Calculated properties

Formula; Symmetry; System; Method; Remark; Result
wurtzite AlN; P63mc; Al-site Ni, charge 0, spin 3/2, about C3v symmetry, nucleus: N with 3 Al at 1.88 Å and 1 Ni at 1.95 Å, 1.95 Å from the atom with the most spin, mean of 4 alike; hybrid DFT (HSE06); -; "¹⁴N HFC principal value Aii (lowest in magnitude) 5.49 MHz; principal component of A(¹⁴N) with the second-largest magnitude 5.85 MHz; ¹⁴N HFC tensor principal value of greatest magnitude 13.4 MHz; core-polarization correction to the ¹⁴N Fermi-contact hyperfine coupling -3.43 MHz"
amorphous In-Ga-Zn oxide (In:Ga:Zn = 2:1:2); -; "O atom (bonded to 2 In and 2 Ga; 2.47 Å from the defect) at an O vacancy with one H 3.5 Å away (charge -1; as H on metal; the missing O was bonded to 2 In and 1 Zn; the metals nearest to the vacant site are In at 1.6 Å, Zn at 1.7 Å, Zn at 1.8 Å, In at 3.6 Å and Zn at 4.0 Å)"; DFT (r2SCAN); "not checked against measurements; a learned potential made the glass; metals trap two of the electrons, and in HSE06 such forms are almost never as stable as charge +1; without the cell's charged background, about 0.2 eV higher per unit of positive charge; with the core hole its sign may differ"; "initial-state oxygen 1s core-electron binding energy minus its mean value in the film without defects 0.63 eV; initial-state O 1s core-level binding energy shift relative to the same atom in the defect-free structure -0.16 eV"
a-InGaZnO (In:Ga:Zn = 1:4:1); -; O atom (bonded to 1 In and 2 Ga at 1.85 to 2.04 Å), pristine structure from quench run 7; DFT (r2SCAN); "such values missed their lab check; a learned potential made the glass"; "¹⁷O quadrupole coupling C_Q (eQV_zz/h) 5.51 MHz; electric field gradient asymmetry parameter 0.44"
pristine Cu(100); -; "F atom (bonded to C; one of 6 alike) of intact adsorbed hexafluoroacetylacetone (enol), areal coverage of 0.99 per square nanometer"; r2SCAN ΔSCF on r2SCAN+rVV10 geometries; its lab check passed, but had no case like this; F 1s binding energy (referenced to the Fermi level, calibrated to one measured line) 687.27 eV
a free-standing (100) film of 6 cation layers cut from β (C2/m) Ga2O3; -; indexed on a 12.2 × 3.0 × 5.8 Å cell, 2×1 cell, with 5 H2O taken up on each face per 35 Å² cell; one-shot HSE06 on r2SCAN+rVV10 orbitals and geometries; not checked against measurements; energy referenced to the bulk β phase (space group C2/m) and free H2O molecules at 0 K -129.8 meV per cation
α-quartz GeO2; P3121; vacant Ge site, spin-polarized, total moment 1 μB at charge state -1 and 0 μB at charge state -2, not the lowest-energy structure but a metastable one at charge state -1; DFT (r2SCAN); "one charge is never the lowest (negative U); such values missed their lab check"; relaxation energy in charge state -2, from the equilibrium geometry of charge state -1 1.62 eV
hexagonal La2O3; P-3m1; defect pair of La-site Ge and La-site Al, charge 0, spin 1/2, about C1 symmetry, nucleus: La with 7 O at 2.34 to 2.76 Å, 3.8 Å from the atom with the most spin, mean of 2 alike; r2SCAN on HSE06 geometries; "this charge is never the stable one; the isotropic part lacks core polarization"; "A_iso(¹³⁹La) 30.4 MHz; axial component T of the ¹³⁹La A-tensor (A∥ = a_iso + 2T) 2.08 MHz"
B3 AlSb; -; Al-site Pd; r2SCAN+rVV10; -; "d_min(Pd–Sb), q = 0 2.60 angstrom; Pd displacement from the ideal lattice site, charge state 0 0.10 angstrom; d_min(Pd–Sb), q = -2 2.58 angstrom; Pd displacement from the ideal lattice site, charge state -2 0.02 angstrom; d_min(Pd–Sb), q = -3 2.55 angstrom; Pd displacement from the ideal lattice site, charge state -3 0.04 angstrom"
Ti2AlN; P63/mmc; Al-site Rh; PBEsol on r2SCAN geometries; not checked against measurements; defect formation energy of dissolved Rh, chemical potentials fixed by bulk Rh and bulk Al 0.00 eV
OH-terminated α-cristobalite SiO2(101) with 4.9 single Si-OH groups per nm²; -; "band of the bend of CH bonded to two C and Zr (mixed with the C-C stretch of CH bonded to two C and Zr; the highest in wavenumber of 6 such; 2 modes per cell) at the reacting site after the step O-SiMe3* + ZrCp(NMe2)3 → O-Zr(C5H5)(NMe2)2* + SiMe3(NMe2) (earlier: SiMe3(NMe2) binds at O-H and loses NMe2 as HNMe2), 1.6 nm² per periodic cell"; rev-vdW-DF2; "not checked against measurements; the product may have lower forms"; IR intensity per cell with the field normal to the surface 3.2 km/mol
monoclinic HfO2; -; defect pair of Hf-site Lu and O-site F, energetically preferred configuration in each charge state; hybrid DFT (HSE06); not checked against measurements; "Ω_rel for q = -1 with EF at the valence-band maximum 7.1 Å3; relaxation volume at charge -1, Fermi level at the bottom of the conduction band 7.0 Å3"
Zr adatom on clean wz-ZnO(10-10), single-adatom limit; -; -; r2SCAN+rVV10; "this method missed its lab check on metal adatoms; a lower site may have been missed; the adatom is metastable, as it's lower once it enters or rearranges the surface; may depend on the cell and k-mesh"; adatom adsorption energy E_ads (gas-phase atom as zero, negative if bound) -5.068 eV
the reaction Ir(EtCp)(cod)* → Ir(cyclo[C(CHCH3)CHCHCHCH])(cod)* + H* on Ir(111) precovered with 3.7 CO per nm²; -; 1.61 nm² cell, cod: 1,5-cyclooctadiene; harmonic transition-state theory on optB88-vdW//rev-vdW-DF2; "the same calculation in rev-vdW-DF2 missed its lab check on clean surfaces' barriers; may be too fast, as any rise to the separated fragments isn't counted"; "decadic logarithm of the forward rate coefficient in s⁻¹ at 200 °C 5.4; decadic logarithm of the forward rate coefficient in s⁻¹ at 300 °C 6.8; decadic logarithm of the forward rate coefficient in s⁻¹ at 400 °C 7.7"
SiMe2Cl2 adsorbed on bare monoclinic ZrO2(-111); -; coverage 0.75 per nm², intact; rev-vdW-DF2//r2SCAN+rVV10; "not checked against measurements; at best metastable, as a reacted form is lower in r2SCAN+rVV10"; Ead (negative values indicate attraction to the surface) -0.68 eV
Al2O3 on In-terminated InP(001); -; "P atom (bonded to 1 P at 2.16 Å and 3 In at 2.48 to 2.70 Å; bonded to the added P; 2.4 Å into the InP from the interface) at P on In's site (charge +2; 0.4 Å into the InP from the interface) in a stack"; PBEsol ΔSCF on HSE06 geometries; "atoms' shifts narrowly missed their lab check; one small model of the interface; includes a wider rearrangement of the stack; atoms move off their sites"; "P 2p XPS chemical shift relative to the average binding energy inside defect-free InP 1.01 eV; initial-state part of ΔEB(P 2p) w.r.t. the mean EB of interior sites in InP with the defect absent 0.75 eV; screening part of ΔBE(P 2p) vs. avg. BE inside defect-free InP 0.26 eV"
amorphous In-Ga mixed oxide with a molar In-to-Ga ratio of 3:1; -; "In atom (bonded to 6 O; 3.86 Å from the defect) at an O vacancy with one H 2.3 Å away (charge -1; as H on metal; the missing O was bonded to 3 In; the metals nearest to the vacant site are In at 1.3 Å, In at 2.0 Å, In at 2.5 Å, In at 3.7 Å and In at 3.8 Å)"; HSE06 on r2SCAN geometries; "such values missed their lab check, which had only other elements; a learned potential made the glass; the structure isn't a minimum in HSE06; it may ionize in a larger cell; metals trap two of the electrons, and in HSE06 such forms are almost never as stable as charge +1"; quadrupole coupling constant C_Q of ¹¹⁵In 140 MHz
HfZrO4; Pc; defect pair of Zr-site Y and O-site C, polar orthorhombic phase, alternating Hf and Zr (001) planes, +2 charge state, 4-fold coordinated O site, C1 symmetry; DFT (r2SCAN); -; "mean C–O distance (defect C to 2 O neighbours) 1.393 angstrom; total spin magnetic moment 1 μB"
monoclinic P21/c ZrO2 with 6.25% cation-site La doping and 1.56% of O sites vacant for charge compensation; -; εxx = εyy = 0% referred to the polar phase's (111) plane, this phase's own lowest-energy orientation, one SQS realization, Zr30La2O63; DFT (LDA); "not checked against measurements; the monoclinic phase is strongly distorted"; relative energy (polar Pca2_1 film = 0) 59.0 meV per formula unit
am-InGaZnO4; -; "O atom (neighbours Ga at 1.84 Å (which has 4 O), In at 2.12 Å (5 O), In at 2.16 Å (5 O); 3.27 Å from the defect) at an O vacancy with one H 3.4 Å away (charge -1; as H on metal; the missing O was bonded to 3 In and 1 Ga; the metals nearest to the vacant site are Ga at 1.5 Å, Zn at 1.9 Å, Ga at 2.2 Å, Zn at 3.2 Å and Ga at 3.3 Å)"; LAK on r2SCAN geometries; "such values missed their lab check; a learned potential made the glass; metals trap two of the electrons, and in HSE06 such forms are almost never as stable as charge +1"; "¹⁷O quadrupole coupling C_Q (eQV_zz/h) 4.73 MHz; electric field gradient asymmetry parameter 0.34"
beta-SiC; -; C-site Cl, spin-polarized, total moment 0 μB at charge state +3 and 1 μB at charge state +2; DFT (r2SCAN); this method missed its lab check; "(3+/2+) level relative to the valence band maximum 0.97 eV; (3+/2+) level's depth below the conduction band minimum 0.75 eV"
Al4Sb3As; P-43m; Cd on Al's site, an ordered alloy, with the pure elements as reservoirs; hybrid DFT (HSE06); not checked against measurements; "formation energy with the Fermi level at midgap 0.77 eV; equilibrium charge state for a mid-gap Fermi level -1 e; formation energy in the -1 charge state with the Fermi level at the valence band maximum 1.48 eV"
bilayer of GaSe-type GaInS2 (S-Ga-In-S from the bottom) on ZrS2 in AbC BaaB stacking; -; stacking notation starts at the bottom, capitals mark anions, common in-plane lattice imposed on the layers; optB86b-vdW; not checked against measurements; "vacuum-aligned VBM (upper-side vacuum) -6.687 eV; conduction band minimum relative to the top vacuum level -5.834 eV"
amorphous In-Ga mixed oxide with a molar In-to-Ga ratio of 1:5; -; O atom (neighbours Ga at 1.82 Å (which has 4 O), Ga at 1.92 Å (5 O), Ga at 2.02 Å (5 O)), pristine structure from quench run 8; DFT (r2SCAN); "not checked against measurements; a learned potential made the glass"; initial-state oxygen 1s core-electron binding energy minus its mean value in the film without defects -0.40 eV
cubic CdTe; -; defect pair of interstitial H and a vacant Cd site, charge +1, atom: Te with 3 Cd at 2.77 to 2.80 Å, 2.6 Å from the defect; r2SCAN ΔSCF; such values missed their lab check, which had only other elements; "Te 3d core-level binding energy shift from the defect-free crystal -0.24 eV; initial-state contribution to the Te 3d core-level shift relative to the perfect crystal -0.26 eV; ΔEB(Te 3d) due to final-state effects (vs. the pristine host) 0.02 eV"
wurtzite GaN; P63mc; Ga-site Au, charge -1, spin 1/2, about C3v symmetry, nucleus: Ga with 4 N at 1.95 to 1.96 Å, 5.15 Å from the atom with the most spin; r2SCAN on HSE06 geometries; -; "⁶⁹Ga quadrupolar coupling constant CQ 0.46 MHz; Voronoi spin population of the atom 0.004 electrons"
Ga3AlP4; P-43m; Ga-site Nb, ordered phase of the alloy; hybrid DFT (HSE06); a charge may not be stable; "maximum stable charge state 2 e; minimum stable charge state -1 e"
a-InGaZnO (In:Ga:Zn = 5:1:6); -; Zn atom (bonded to 4 O at 1.92 to 2.09 Å), pristine structure from quench run 7; DFT (r2SCAN); "such values missed their lab check; a learned potential made the glass; the sign means little, as η is near 1"; "nuclear quadrupole coupling constant C_Q of ⁶⁷Zn -21.9 MHz; electric field gradient asymmetry parameter 0.90"
MgZnO2 (Pmc21) with Ta on 6.25% of the Zn sites (1.3×10²¹ cm⁻³); -; ordered alloy, periodic array of neutral dopants, at the undoped r2SCAN lattice, site symmetry m, no spin-orbit coupling; LAK on r2SCAN geometries; "not checked against measurements; another form is close in energy, and other methods may prefer it; its carriers are neither clearly free nor bound"; "centroid of the lowest Ta d-derived conduction-band level above the VBM 4.54 eV; E_min(Ta d, CB) − E_VBM 4.37 eV; top of the lowest Ta d level in the conduction band above the valence band edge 4.80 eV; filling of the lowest tantalum d level in the conduction band 0.0 %; Ta weight of the lowest Ta d level in the conduction band 67 %"
SiO2 on Si(001) under 1.5% biaxial compression; -; "Si atom (bonded to 1 H at 1.47 Å, 1 O at 1.65 Å and 2 Si at 2.28 to 2.31 Å; bonded to the added O; 1.2 Å into the Si from the interface) at interstitial O (charge 0; 0.1 Å into the Si from the interface) in a stack"; HSE06 ΔSCF; "atoms' shifts narrowly missed their lab check; one small model of the interface; the frozen core made Si's shifts 12% too large in test molecules"; silicon 2p core-electron binding energy relative to its average inside the Si with the defect absent 0.84 eV
short-circuited W(110)/Pca2_1-ZrO2(001)/W(110) heterostructure; -; 10 cation monolayers, strained bcc W fitted to the film, sharp single-domain model, polarization zero in cubic fluorite, layer 1 at the interface polarization points away from; r2SCAN+rVV10; not checked against measurements; "out-of-plane component of the cation–anion relative polar displacement for cation layer 2 0.28 angstrom; out-of-plane component of the cation–anion relative polar displacement for cation layer 3 0.30 angstrom; out-of-plane component of the cation–anion relative polar displacement for cation layer 4 0.30 angstrom; out-of-plane component of the cation–anion relative polar displacement for cation layer 5 0.30 angstrom; out-of-plane component of the cation–anion relative polar displacement for cation layer 6 0.30 angstrom; out-of-plane component of the cation–anion relative polar displacement for cation layer 7 0.31 angstrom"
Al_Mg-doped MgZnO2 (Pmc2_1, 3.12% of Mg sites, 6.6×10^20 cm^-3); -; ordered alloy, neutral dopants in a periodic supercell, undoped r2SCAN lattice parameters, without SOC; LAK on r2SCAN geometries; the same calculation in HSE06 missed its lab check; computed change in the gap between the host-like VBM and CBM on doping -0.036 eV
ZnEt2 adsorbed on fluorinated anatase TiO2(001), with 4.7 terminal F per nm²; -; coverage 0.78 per nm², intact; rev-vdW-DF2//r2SCAN+rVV10; "not checked against measurements; the real surface's reconstruction is left out"; Ead (negative values indicate attraction to the surface) -0.41 eV